Formula & Space group & Case & Theory & Remark & ΔE_f [eV] \\
\hline
rhombohedral InGa5AlAs7 & R3m & neutral arsenic-site vacancy (site 5 of 7), 42-atom cell, from the pure elements & HSE06 & doubtful: it includes the strain energy of another functional's geometry & 2.36 \\
trigonal CdZn3S3Se & P3m1 & neutral zinc-site vacancy (next to 1 S and 3 Se), 32-atom cell, from the pure elements & PET-MAD-S 1.6+D3(BJ) (machine-learned potential) & - & 3.86 \\
orthorhombic Ba2SiS4 & Ama2 & neutral sulfur antisite on the silicon site, 28-atom cell, from the pure elements & WC & doubtful: it includes the strain energy of another functional's geometry & 3.91 \\
monoclinic BaGaSnSb3 & P21/m & neutral antimony-site vacancy (next to 2 Ba, 3 Ga and 1 Sn), 24-atom cell, from the pure elements & HSE06 & doubtful: it includes the strain energy of another functional's geometry & 1.68 \\
Si3C & Cmcm & neutral Si vacancy (next to 2 C), 32-atom cell, C-rich & PBEsol & - & 3.30 \\
cubic Fe7Pt & Im-3m & neutral nitrogen in an interstitial position, 32-atom cell, Pt-rich & r²SCAN & - & 0.52 \\
Pd2Ni3GeSi3 & Amm2 & neutral Ni vacancy (site 2 of 2), 36-atom cell, from the pure elements & PET-OMat-S (machine-learned potential) & - & 1.14 \\
orthorhombic Ti4NiAgAl6 & Imm2 & neutral aluminum-site vacancy (site 3 of 6), 24-atom cell, from the pure elements & r2SCAN-L & doubtful: it includes the strain energy of another functional's geometry & 2.23 \\
SnGe3 & C2 & neutral Ge vacancy (site 5 of 5), 36-atom cell, Sn-rich & PET-OMat-S (machine-learned potential) & - & 1.76 \\
monoclinic HgZnS2 & Pm & neutral zinc antisite on the mercury site (site 3 of 3), 24-atom cell, from the pure elements & LDA & doubtful: it includes the strain energy of another functional's geometry & -1.01 \\
orthorhombic CuFe2S3 & Pnma & neutral hydrogen in an interstitial position, 24-atom cell, from the pure elements & PBEsol & doubtful & 0.11 \\
monoclinic Y2Sc2BBr5 & C2/m & neutral scandium antisite on the yttrium site, 30-atom cell, from the pure elements & r2SCAN+rVV10 & - & 0.22 \\
Sc3Pd2In3 & P-62m & neutral Pd vacancy, 24-atom cell, from the pure elements & OFR2 & doubtful: it includes the strain energy of another functional's geometry & 2.06 \\
orthorhombic MgIrP & Pnma & neutral phosphorus antisite on the magnesium site, 24-atom cell, from the pure elements & HSE06 & doubtful: it includes the strain energy of another functional's geometry & 2.48 \\
monoclinic In5As3Sb2 & C2/m & neutral arsenic antisite on the indium site (site 1 of 3), 30-atom cell, from the pure elements & r²SCAN & - & 0.60 \\
tetragonal Co2AuS4 & I41/amd & neutral sulfur-site vacancy, 28-atom cell, from the pure elements & optB88-vdW & doubtful: it includes the strain energy of another functional's geometry & 2.11 \\